* RbBiOsO6 (space group P312): r2SCAN shifted to the HSE06 gap refractive index at 589 nm 1.09
* Li2NbO6Ta (space group R3, rhombohedral), V_Nb defect, in the growth regime where the defect forms most readily: r2SCAN with HSE06 band edges (remark: further charges may be stable) formation energy with Fermi level at valence band top (charge +3) 2.24 eV, formation energy with Fermi level at valence band top (charge +1) 5.53 eV
* 1L antimony telluride supported on antimony(01-12): r2SCAN+rVV10 spacing 3.347 Å
* AuAsTeO6 (space group P-31c), holes: r2SCAN + spin-orbit coupling (remark: The undoped crystal's own electrons and holes change the coefficient by 10 μV/K or more up to 10²¹ per cm³ at 300 K, up to 10²¹ at 600 K and up to 10²¹ at 900 K, and the second set's often at heavier doping and lower temperature too. Those values, of which some even have their sign reversed, hang on the overlap, and on giving electrons and holes the same relaxation time. r2SCAN can close a real gap) Seebeck coefficient at 900 K (doping 1e+18 per cm³) -3 μV/K, Seebeck coefficient at 900 K (doping 1e+19 per cm³) -2 μV/K, Seebeck coefficient at 900 K (doping 1e+20 per cm³) 3 μV/K, Seebeck coefficient at 900 K (doping 1e+21 per cm³) 40 μV/K
* Cl6HgK2Mn (space group P-1, triclinic): r2SCAN+U+rVV10 field gradient Vzz (Hg) 8.72 ×10²¹ V/m², field gradient's asymmetry (Hg) 0.29
* Sr3Ir2As4 (space group C2/m), 193Ir Mössbauer spectrum: r²SCAN quadrupole splitting (Ir) 1.20 mm/s, field gradient Vzz (Ir) 7.60 ×10²¹ V/m², field gradient's asymmetry (Ir) 0.37
* Ba3NS (space group C2/c, monoclinic): r2SCAN+rVV10 energy of formation -1.28 eV per atom
* AgCu2NbSe4 (space group P-42m, tetragonal), Gd_Ag defect: r2SCAN+rVV10 with HSE06 band edges (remark: 4f levels left out) transition level above valence band (+2/+1) 0.62 eV, transition level below conduction band (+2/+1) 1.40 eV, transition level below conduction band (0/-1) 0.05 eV
* GeIrLa (space group P2_13, cubic): r²SCAN quadrupole coupling size (Ir) 606 MHz, highest NQR line (Ir) 303 MHz
* AuScSn (space group P6_3mc, hexagonal): r²SCAN quadrupole coupling size (Au) 43.9 MHz, highest NQR line (Au) 22.0 MHz
* Cl4Cs2Yb (space group I4/mmm, tetragonal): GW (G0W0 from r2SCAN) theoretical band gap 2.81 eV
* bilayer with platinum diselenide on top of bismuth tellurochloride: r2SCAN+rVV10 with HSE06 band edges (remark: unreliable, as it has next to no gap) electron barrier from the lower sheet into the upper 1.685 eV
* Tb5Tl3 (space group I4/mcm, tetragonal): r²SCAN energy above hull 5 meV/atom
* Al4Ir3Mn (space group Pmmm, orthorhombic): r2SCAN + spin-orbit coupling orbital moments (spins along c, Mn) 0.028 μB, orbital moments (spins along a, Mn) 0.018 μB
* LuAlO3 (space group Pnma), electrons: HSE06 + spin-orbit coupling highest power factor over relaxation time (with a coefficient of at least 100 microvolt per K, 600 K) 8.1 ×10¹⁰ W/(m K² s)
* orthorhombic-I hafnium(IV) oxide (space group Pbca, orthorhombic), Ta_Hf defect, in the growth regime where the defect forms most readily: r2SCAN with HSE06 band edges formation energy with Fermi level at valence band top (charge +1) -3.90 eV, formation energy with Fermi level at valence band top (charge 0) 0.85 eV, formation energy with Fermi level at valence band top (charge -1) 5.99 eV